Simulation summary

Task: estimate the transition-state theory on r²SCAN+rVV10 result for the reaction butanal → C4H8O* (in which its C bonds to the surface's N) on pristine TiN(100) (1.16 nm² cell, gas at 10 Pa) (remark: this method missed its lab check on sticking probabilities; the path was followed in a higher electronic state; with estimated vibrations).
Answer: lg(A/s⁻¹) for the forward reaction of the adsorbed reactant, T = 250 °C 13.5 and log10 k_fwd (k_fwd in s⁻¹, adsorbed reactant) at 250 °C 6.5

Task: estimate the r²SCAN-D4/SMD//B3LYP-D4 with no outer waters result for the aqueous conversion of [NiF2(H2O)4]⁺ (octahedral, doublet) to [NiF2(H2O)4]⁺ (octahedral, quartet) (remark: not checked against measurements).
Answer: ΔG°(25 °C) 38.0 kJ mol⁻¹

Q: What does optB88-vdW//r²SCAN+rVV10 give for the reaction O-H* + MoO2Br2 → O-MoOBr2(OH)* on methylated a-SiO2 (SiOCH model) with 2.8 Si-CH3 and 1.4 OH per nm² (1.45 nm² cell) (remark: r2SCAN+rVV10 missed its lab check on barriers; one patch of a glass that a learned potential made; the slab may have a lower form)?
A: The activation energy from the adsorbed state is 1.15 eV and the E_TS − E(separated reactants) is 0.29 eV.

Q: What does rev-vdW-DF2 give for SiCl4 on Si-terminated TiSi(210) (b < c < a setting)?
A: The minimum adsorbate–surface Cl–Ti distance is 2.72 Å and the r_max(Cl–Si), adsorbate-internal bonds is 2.09 Å.

Q: What does r²SCAN+rVV10 give for TiO2:Al (rutile, 2 Al_Ti + 1 V_O in 8 f.u.) (lowest arrangement found, (110) film strained 50% of the way to the lattice of MoO2, space group Cm) (remark: not checked against measurements)?
A: The effective coordination number (ECoN) of Ti is 5.4, the largest Ti displacement magnitude u_max from ideal positions is 0.43 Å and the largest O displacement magnitude u_max from ideal positions is 0.29 Å.

Q: What does HSE06 hybrid DFT give for a phosphorus-for-oxygen substitution in beta-gallium oxide (charge 0, spin 1/2, on the O site with 3 Ga at a mean 1.91 Å, about Cs symmetry, nucleus: Ga with 6 O at 1.94 to 2.08 Å, 4.51 Å from the atom with the most spin, mean of 2 alike) (remark: this charge is never the stable one; the isotropic part lacks core polarization)?
A: The gallium-69 hyperfine parameter along the principal axis of weakest coupling is 16.2 MHz, the intermediate-magnitude principal value of the ⁶⁹Ga hyperfine tensor is 16.5 MHz and the ⁶⁹Ga A-tensor eigenvalue of largest magnitude is 21.9 MHz.

Task: estimate the HSE06 hybrid DFT result for the complex formed by a titanium-for-silicon substitution and a silicon-site vacancy in 4H-silicon carbide [No. 186] (4H polytype, charge -2, spin 1, on the hexagonal site of Si and the quasi-cubic site of Si, about Cs symmetry, nucleus: Si with 4 C at 1.84 to 1.91 Å, 3.65 Å from the atom with the most spin).
Answer: site spin magnetisation (Voronoi-cell integration) 0.001 electrons, PAW-sphere s spin population of the atom -0.003 electrons, PAW-sphere p spin population of the atom -0.006 electrons and d-projected spin magnetization within the atom's PAW sphere 0.007 electrons

Task: estimate the LAK + Boltzmann transport result for C/ScAl(110), CsCl-type substrate, one adsorbed C atom per cell (128 Å² surface cell) (remark: the same calculation in r2SCAN missed its lab check on pure metals; the bare face reconstructs in this cell; includes a change of the whole surface's reconstruction).
Answer: 1 − p, with p the Fuchs specularity parameter (0 for specular reflection) 0.280, Δρ·d per surface, thick-film limit, averaged over current directions 10.75 μΩ cm nm, excess resistivity × film thickness per surface, thick-film limit, for current flow along [001] 10.32 μΩ cm nm, excess resistivity × film thickness per surface, thick-film limit, for current flow along [1-10] 11.16 μΩ cm nm, diffuse scattering cross section per defect 30.9 Å² and Δ(ρt) relative to the clean surface, per defect per nm² 11.88 μΩ cm nm

Q: What does PBEsol on HSE06 geometries give for a nitrogen-for-oxygen substitution in monoclinic zirconia [No. 14] (charge +2, spin 1/2, on the O site with 3 Zr at a mean 2.09 Å, about C1 symmetry, nucleus: Zr with 7 O at 2.03 to 2.29 Å, 3.12 Å from the atom with the most spin) (remark: the isotropic part lacks core polarization)?
A: The Zr-91 spin-dipolar hyperfine constant A_dip (A∥ = A_iso + 2A_dip) is -3.59 MHz.

Task: estimate the DFT-LDA result for a rutile cell of 8 TiO2 formula units with substitution of 1 In for Ti and 1 F for O (lowest arrangement found, stress-free, space group Cm, the ideal rutile cell's axes a ≤ b, single domain at 0 K and fixed strain) (remark: the same calculation in r2SCAN+rVV10 missed its lab check; undoped rutile TiO2 comes out much too soft).
Answer: lowest principal value of the static dielectric constant κ 64.8, middle eigenvalue of the static dielectric tensor 123 and maximum static dielectric eigenvalue ε_max 125

Q: What does r²SCAN+rVV10 give for the reaction H* + H* → H2(g) (recombinative desorption; both atoms leave one Ge atom) with both atoms from the first of two neighbouring top atoms that aren't dimerised (GeH-H and GeH-H) on H-covered Si(001)-2×1 (2.36 nm² cell) (remark: not checked against measurements)?
A: The reaction energy ΔE_r to the isolated products is 0.95 eV and the ΔE_r to the adsorbed product state, prior to desorption is 1.15 eV.

Q: What does ωB97M-V//ωB97X-D3(BJ) give for the gas-phase dissociation HfCl3(NEtMe) → HfCl2(NEtMe) + Cl (remark: not checked against measurements)?
A: The energy required to break the bond at T = 0 K is 5.35 eV.